| Compound | Case | Theory | Remark | Result |
|---|---|---|---|---|
| a-GaZnO (Ga:Zn = 2:1) | O atom (neighbours Ga at 1.89 Å (which has 5 O), Ga at 1.90 Å (4 O), Zn at 2.02 Å (4 O), Zn at 2.09 Å (4 O); 3.89 Å from the defect) at an O vacancy (charge +2; the missing O was bonded to 2 Ga and 2 Zn; nearest metals Ga at 2.1 Å, Ga at 2.3 Å, Zn at 2.4 Å, Zn at 2.7 Å and Ga at 3.6 Å) | r²SCAN ΔSCF | not checked against measurements; a learned potential made the glass; without the cell's charged background, about 0.2 eV higher per unit of positive charge | O 1s chemical shift in binding energy, referenced to the average of all O sites in the defect-free film 0.12 eV |
| Al2O3/Si(001) interface | O atom (bonded to 3 Al at 1.76 to 1.84 Å; 4.5 Å from the defect's centre; 2.4 Å into the amorphous Al2O3 from the interface) at an O vacancy (charge +2; 4.3 Å into the amorphous Al2O3 from the interface) in a stack | HSE06 ΔSCF | atoms' shifts narrowly missed their lab check; one small model of the interface; includes a wider rearrangement of the stack; an unsure alignment | O 1s core-level shift relative to the same atom in the defect-free structure 1.01 eV |
| amorphous In-Ga-Zn oxide (In:Ga:Zn = 10:1:1) | O atom (of a hydroxyl; neighbours Zn at 2.14 Å (which has 4 O), In at 2.24 Å (6 O), In at 2.38 Å (6 O); H at 0.988 Å; 0.99 Å from the defect) at interstitial H (charge -1; as a hydroxyl; nearest metals In at 2.6 Å, In at 2.6 Å, In at 2.8 Å, In at 2.9 Å and Zn at 2.9 Å) | LAK ΔSCF on r²SCAN geometries | a learned potential made the glass; metals trap two of the electrons, and in HSE06 such forms are almost never as stable as charge +1; includes a lasting rearrangement of the glass; without the cell's charged background, about 0.2 eV higher per unit of positive charge | O 1s chemical shift in binding energy, referenced to the average of all O sites in the defect-free film 1.27 eV |
| a-GaZnO (Ga:Zn = 1:2) | O atom (neighbours Ga at 1.83 Å (which has 4 O), Ga at 1.87 Å (4 O), Zn at 2.03 Å (4 O)), defect-free quenched configuration #6 | LAK ΔSCF on r²SCAN geometries | not checked against measurements; a learned potential made the glass | O 1s chemical shift in binding energy, referenced to the average of all O sites in the defect-free film 0.60 eV |
| SiO2(101) (α-cristobalite, single SiOH: 4.9 nm⁻²) | O atom (in a molecule with no bond to the surface; bonded to H and Si; accepting 2 H bonds from O, donating an H bond to O) of intact adsorbed SiMe3(OH), surface concentration Γ = 0.61 nm⁻² | r²SCAN ΔSCF on r²SCAN+rVV10 geometries | not checked against measurements | core-level O 1s binding-energy shift (relative to O bonded to H and Si in gaseous SiMe3(OH)) -0.07 eV; initial-state part of the O 1s shift (relative to O bonded to H and Si in gaseous SiMe3(OH)) 1.11 eV; final-state (screening) part of the O 1s shift (relative to O bonded to H and Si in gaseous SiMe3(OH)) -1.18 eV |
| amorphous 4:1:1 indium-gallium-zinc oxide | O atom (neighbours In at 2.07 Å (which has 6 O), In at 2.16 Å (6 O), In at 2.23 Å (6 O), In at 2.41 Å (6 O)), defect-free quenched configuration #7 | r²SCAN ΔSCF | not checked against measurements; a learned potential made the glass | O 1s chemical shift in binding energy, referenced to the average of all O sites in the defect-free film -0.84 eV |
| amorphous 2:3:1 indium-gallium-zinc oxide | O atom (neighbours Zn at 1.95 Å (which has 5 O), In at 2.10 Å (6 O), In at 2.22 Å (5 O), In at 2.35 Å (6 O); 2.48 Å from the defect) at interstitial H (charge -1; as H on metal; nearest metals In at 1.9 Å, In at 2.0 Å, Ga at 3.0 Å, Ga at 3.2 Å and In at 3.4 Å) | LAK ΔSCF on r²SCAN geometries | not checked against measurements; a learned potential made the glass; the structure isn't a minimum in HSE06; usually not the lowest form at this charge; without the cell's charged background, about 0.2 eV higher per unit of positive charge | O 1s chemical shift in binding energy, referenced to the average of all O sites in the defect-free film -0.53 eV |
| bare (010) surface of NiSi (space group Pnma, b < a and b < c) | O atom (bonded to C and Si; one of 2 alike) of intact adsorbed Si(OEt)4, surface concentration Γ = 0.44 nm⁻² | RPBE ΔSCF on r²SCAN+rVV10 geometries | not checked against measurements; the thin slab distorts; the surface is metastable, as it has a lower form | core-level O 1s binding-energy shift (relative to O bonded to C and Si in gaseous Si(OEt)4, after adding the adsorbate-free surface's work function) 0.83 eV |
| amorphous In-Ga-Zn oxide (In:Ga:Zn = 1:2:1) | O atom (neighbours Ga at 1.85 Å (which has 4 O), Ga at 1.92 Å (5 O), In at 2.06 Å (4 O)), defect-free, quenched sample 6 | LAK ΔSCF on r²SCAN geometries | not checked against measurements; a learned potential made the glass | O 1s chemical shift in binding energy, referenced to the average of all O sites in the defect-free film 0.05 eV |
| W(110), with half a layer of O in threefold hollows (2×1) | O atom (in ClMoO2; bonded to Mo, and to W of the surface; one of 2 alike) of the adsorbed product of the step MoO2Cl2 → MoO2Cl* + Cl*, coverage 0.88 per nm² | r²SCAN ΔSCF on r²SCAN+rVV10 geometries | not checked against measurements; the product may have lower forms | O 1s binding energy shift relative to O bonded to Mo in gas-phase MoO2Cl2 (work function of the adsorbate-free surface added) -3.29 eV; O 1s BE shift, initial-state part (adsorbate-free surface WF added, reference: O bonded to Mo in gas-phase MoO2Cl2) -0.26 eV; electronic relaxation part of the work-function-corrected oxygen 1s XPS shift vs. O attached to Mo in MoO2Cl2 vapour (Φ of the adsorbate-free surface added) -3.03 eV |
| zinc oxide ZnO | complex formed by Ag replacing Zn and Si replacing Zn (AgZn–SiZn), charge +1, atom: O with 1 Si at 1.66 Å and 3 Zn at 2.13 to 2.17 Å, 1.7 Å from the defect | HSE06 ΔSCF on r²SCAN geometries | such values missed their lab check | O 1s binding energy shift with respect to the pristine bulk 1.81 eV |
| amorphous HfO2 on amorphous InGa3Zn2O8 | O atom (bonded to 1 H at 1.00 Å and 3 Ga at 1.97 to 2.20 Å; bonded to the added H; 3.2 Å into the amorphous InGa3Zn2O8 from the interface) at Ti on Ga's site with added H (charge +2; 2.7 Å into the amorphous InGa3Zn2O8 from the interface) in a stack | PBEsol ΔSCF on HSE06 geometries | atoms' shifts narrowly missed their lab check; one small model of the interface; includes a wider rearrangement of the stack | O 1s core-level shift relative to the same atom in the defect-free structure 1.05 eV; O 1s ΔBE, initial-state part (with defect minus without, same atom) 0.70 eV; final-state component of the O 1s CLS vs. the same atom in the defect-free cell 0.35 eV |
| amorphous Al2O3 capped with amorphous ZrO2 | O atom (bonded to 3 Zr at 1.99 to 2.64 Å; 1.6 Å from the defect's centre; 3.4 Å into the amorphous ZrO2 from the interface) at an O vacancy (charge +2; 4.2 Å into the amorphous ZrO2 from the interface) in a stack | PBEsol ΔSCF on HSE06 geometries | atoms' shifts narrowly missed their lab check; one small model of the interface; includes a wider rearrangement of the stack; atoms move off their sites | O 1s core-electron binding energy shift (ΔCEBE), zeroed at the interior average of the amorphous ZrO2 film without the defect -0.09 eV; ΔE_init(O 1s) relative to the mean binding energy inside defect-free a-ZrO2 0.04 eV; ΔBE(O 1s), final-state component, w.r.t. avg. BE inside defect-free a-ZrO2 -0.13 eV |
| SiO2/GaN system (polar GaN orientations) | O atom (bonded to 2 Si at 1.60 to 1.64 Å with an angle of 157°; 2.2 Å from the defect's centre; 3.1 Å into the amorphous SiO2 from the interface at the Ga face (0001) of GaN) at an O vacancy (charge 0; 2.5 Å into the amorphous SiO2 from the interface at the Ga face (0001) of GaN) in a stack | HSE06 ΔSCF | atoms' shifts narrowly missed their lab check; one small model of the interface | O 1s core-electron binding energy shift (ΔCEBE), zeroed at the interior average of the amorphous SiO2 film without the defect -0.38 eV |
| GeO2 on (001) germanium (model 2) | O atom (bonded to 2 Ge at 1.73 to 1.78 Å with an angle of 125°; 3.7 Å from the defect's centre; 1.7 Å into the amorphous GeO2 from the interface) at a Ge dangling bond (backed by three Ge) (charge -1; 0.3 Å into the amorphous GeO2 from the interface) in a stack | r²SCAN ΔSCF on HSE06 geometries | atoms' shifts narrowly missed their lab check; one small model of the interface | O 1s core-electron binding energy shift (ΔCEBE), zeroed at the interior average of the amorphous GeO2 film without the defect -1.11 eV |
| amorphous 2:1:3 indium-gallium-zinc oxide | O atom (of those within 4 Å) whose 1s level changes most at an O vacancy holding one H (charge -1; with two electrons trapped on metals) | HSE06 ΔSCF on r²SCAN geometries | not checked against measurements; a learned potential made the glass; without the cell's charged background, about 0.2 eV higher per unit of positive charge; most sites may ionize in a larger cell; some sites aren't minima in HSE06; some sites include a lasting rearrangement of the glass; most sites are probably less stable than at charge +1 | O 1s BE shift vs. the defect-free film's O mean (average of 25 sites) -0.35 eV; O 1s binding energy minus its mean over O atoms in the defect-free film, lowest of 25 sites -1.18 eV; O 1s binding energy minus its mean over O atoms in the defect-free film, highest of 25 sites 0.38 eV; site-averaged O 1s CLS in 1 In + 1 Ga + 2 Zn coordination (3 sites, site BE minus mean O BE in the defect-free film) 0.19 eV; mean core-level binding-energy shift ΔE_B of O 1s (5 sites bonded to 1 In and 2 Zn, zero at the O average of the defect-free film) -0.73 eV |
| overlayer of Al2O3 on (001)-oriented In0.5Ga0.5As terminated by cations | O atom (bonded to 3 Al at 1.70 to 1.93 Å; 5.0 Å from the defect's centre; 5.2 Å into the amorphous Al2O3 from the interface) at an O vacancy (charge 0; 0.8 Å into the amorphous Al2O3 from the interface) in a stack | HSE06 ΔSCF | atoms' shifts narrowly missed their lab check; one small model of the interface; the alloy is an ordered stand-in; atoms move off their sites | O 1s core-level shift relative to the same atom in the defect-free structure -0.10 eV |
| a-InZnO (In:Zn = 5:1) | O atom (neighbours Zn at 1.86 Å (which has 4 O), In at 2.03 Å (5 O), In at 2.12 Å (5 O); 2.11 Å from the defect) at an O vacancy (charge +2; the missing O was bonded to 3 In; nearest metals In at 2.1 Å, In at 2.1 Å, In at 2.7 Å, Zn at 3.0 Å and In at 3.8 Å) | r²SCAN ΔSCF | not checked against measurements; a learned potential made the glass; without the cell's charged background, about 0.2 eV higher per unit of positive charge | O 1s chemical shift in binding energy, referenced to the average of all O sites in the defect-free film 0.63 eV |
| amorphous Al2O3 on amorphous InGaZnO4 | O atom (bonded to 1 H at 0.97 Å, 1 Zn at 2.04 Å and 2 In at 2.27 to 2.36 Å; bonded to the added H; 7.0 Å into the amorphous InGaZnO4 from the interface) at an O vacancy with added 2 H (charge +4; 6.3 Å into the amorphous InGaZnO4 from the interface) in a stack | r²SCAN ΔSCF on HSE06 geometries | atoms' shifts narrowly missed their lab check; one small model of the interface; includes a wider rearrangement of the stack; an unsure alignment; the passivant doesn't stay bonded at the defect | O 1s core-level shift relative to the same atom in the defect-free structure 2.15 eV |
| bare Si0.5Ge0.5(100) slab with surface dimers buckled in a p(2 × 2) pattern | O atom (in O3Ru; bonded to Ru, and to Si and Ge of the surface; one of 2 alike) of reacted RuO4 (split into ORu (on Ge and Si), 2 × O (on Ge and Si) and O (on Si)), surface concentration Γ = 0.82 nm⁻² | PBEsol ΔSCF on r²SCAN+rVV10 geometries | not checked against measurements; one random arrangement of the alloy; other products may be lower | O 1s BE shift (reference: O attached to Ru in RuO4 vapor) -3.96 eV |
| amorphous Al2O3 on amorphous InGaZn4O7 | O atom (bonded to 3 Zn at 1.90 to 2.04 Å and 1 Sn at 2.09 Å; bonded to the added Sn; 6.2 Å into the amorphous InGaZn4O7 from the other interface) at Sn on Zn's site with added H (charge +3; 6.2 Å into the amorphous InGaZn4O7 from the interface) in a stack | PBEsol ΔSCF on HSE06 geometries | atoms' shifts narrowly missed their lab check; one small model of the interface; includes a wider rearrangement of the stack | O 1s core-electron binding energy shift (ΔCEBE), zeroed at the interior average of the amorphous InGaZn4O7 film without the defect 1.27 eV; ΔE_init(O 1s) relative to the mean binding energy inside defect-free a-InGaZn4O7 1.16 eV; ΔBE(O 1s), final-state component, w.r.t. avg. BE inside defect-free a-InGaZn4O7 0.11 eV |
| amorphous Al2O3 capped with amorphous HfO2 | O atom (bonded to 3 Al at 1.75 to 1.95 Å; 2.4 Å from the defect's centre; 4.5 Å into the amorphous Al2O3 from the other interface) at interstitial H (charge -1; 4.7 Å into the amorphous Al2O3 from the interface) in a stack | r²SCAN ΔSCF on HSE06 geometries | atoms' shifts narrowly missed their lab check; one small model of the interface | O 1s core-level shift relative to the same atom in the defect-free structure 0.14 eV |
| amorphous In-Ga oxide (In:Ga = 1:5) | O atom (neighbours Ga at 1.88 Å (which has 5 O), In at 2.01 Å (4 O), In at 2.09 Å (6 O)), defect-free, quenched sample 7 | LAK ΔSCF on r²SCAN geometries | not checked against measurements; a learned potential made the glass | O 1s chemical shift in binding energy, referenced to the average of all O sites in the defect-free film 0.00 eV |
| clean GaN(10-10) | O atom (in O4Ru; bonded to Ru, and to 2 Ga of the surface) of reacted RuO4 (split into O3Ru (on Ga and N) and O (on Ga)), surface concentration Γ = 1.01 nm⁻² | PBEsol ΔSCF on r²SCAN+rVV10 geometries | not checked against measurements; other products may be lower; less sure, as electrons probably drifted into a level that the hole pulls down | O 1s BE shift (reference: O attached to Ru in RuO4 vapor) -4.63 eV |
| bare (001) surface of C54-TiSi2 | O atom (bonded to C and Si, and to Ti of the surface) of intact adsorbed SiMe3(OMe), surface concentration Γ = 0.64 nm⁻² | RPBE ΔSCF on r²SCAN+rVV10 geometries | not checked against measurements; the thin slab distorts; the surface is metastable, as it has a lower form; at best metastable, as a reacted form is lower; a bond of the surface opens | core-level O 1s binding-energy shift (relative to O bonded to C and Si in gaseous SiMe3(OMe), after adding the adsorbate-free surface's work function) -0.30 eV |
| hydroxylated hexagonal La2O3(0001), with 10.0 OH per nm² | surface O atom (bonded to 2 H and 2 La; donating an H bond to F, donating an H bond to O; 0.2 Å above the adsorbate-free surface's top heavy atom) beside intact adsorbed MoF6, coverage 0.83 per nm² | HSE06 ΔSCF on r²SCAN+rVV10 geometries | its lab check passed, but had no case like this; one of several forms of this termination; the surface is metastable, as it has a lower form; the substrate's O line converged slowly; a bond of the surface opens; a little less sure, as it converged slowly | binding energy offset of the oxygen 1s photoemission peak from the substrate's own peak 4.45 eV |
| a-GaZnO (Ga:Zn = 1:1) | O atom (neighbours Ga at 1.88 Å (which has 5 O), Zn at 1.91 Å (4 O), Zn at 1.98 Å (5 O), Zn at 2.34 Å (5 O)), defect-free quenched configuration #4 | HSE06 ΔSCF on r²SCAN geometries | not checked against measurements; a learned potential made the glass | O 1s chemical shift in binding energy, referenced to the average of all O sites in the defect-free film -0.33 eV |
| amorphous HfO2 on monolayer MoS2 | O atom (bonded to 1 H at 0.97 Å and 2 Hf at 2.10 to 2.19 Å; bonded to the added H; 1.0 Å into the amorphous HfO2 from the interface) at Cl on S's site with added H (charge +2; 0.6 Å into the monolayer MoS2 from the interface) in a stack | r²SCAN ΔSCF on HSE06+D3(BJ) geometries | atoms' shifts narrowly missed their lab check; one small model of the interface | O 1s core-level shift relative to the same atom in the defect-free structure 2.67 eV |
| monoclinic HfO2(001) film on an amorphous SiO2 substrate | O atom (bonded to 2 Si at 1.62 to 1.66 Å with an angle of 118°; 5.2 Å from the defect's centre; 1.2 Å into the amorphous SiO2 from the interface) at an O vacancy (charge -1; spin moment 1 μB; 2.5 Å into the monoclinic HfO2 from the interface) in a stack | r²SCAN ΔSCF on HSE06 geometries | atoms' shifts narrowly missed their lab check; one small model of the interface; the mean of any spin-split line | O 1s core-level shift relative to the same atom in the defect-free structure -0.26 eV |
| bare θ-TaN(0001), ending in Ta | O atom (in C3H7O; bonded to C, and to 3 Ta of the surface) of reacted iPrOH (split into C3H7O (on Ta) and H (on Ta)), surface concentration Γ = 1.12 nm⁻² | RPBE ΔSCF on r²SCAN+rVV10 geometries | not checked against measurements; the surface is metastable, as it has a lower form; other products may be lower | core-level O 1s binding-energy shift (relative to O bonded to H and C in gaseous iPrOH, after adding the adsorbate-free surface's work function) -1.01 eV |
| amorphous In3GaZn2O8 capped with amorphous Al2O3 | O atom (bonded to 1 H at 0.98 Å, 2 In at 2.11 to 2.26 Å and 1 Zn at 2.18 Å; bonded to the added H; 6.2 Å into the amorphous In3GaZn2O8 from the interface) at an O vacancy with added 2 H (charge +4; 6.8 Å into the amorphous In3GaZn2O8 from the interface) in a stack | r²SCAN ΔSCF on HSE06 geometries | atoms' shifts narrowly missed their lab check; one small model of the interface; includes a wider rearrangement of the stack; an unsure alignment; the passivant doesn't stay bonded at the defect; the defect has rebonded away from its first site | O 1s core-level shift relative to the same atom in the defect-free structure 2.54 eV |
| am-InGaZnO4 | O atom (neighbours Ga at 1.87 Å (which has 5 O), In at 1.99 Å (5 O), In at 2.17 Å (6 O); 2.56 Å from the defect) at an O vacancy (charge +2; the missing O was bonded to 2 In and 2 Ga; nearest metals In at 2.2 Å, Ga at 2.3 Å, Ga at 2.4 Å, In at 2.7 Å and Ga at 3.3 Å) | HSE06 ΔSCF on r²SCAN geometries | not checked against measurements; a learned potential made the glass; without the cell's charged background, about 0.2 eV higher per unit of positive charge | O 1s chemical shift in binding energy, referenced to the average of all O sites in the defect-free film -0.24 eV |